1. RhCoCuNi in Pmm2, No. 25, ordered Pmm2 structure with 100% unlike-atom pairs: AM05 (remark: doubtful: it includes the strain energy of another functional's geometry) energy relative to the Pmm2 order with 50% unlike pairs -28.55 meV/atom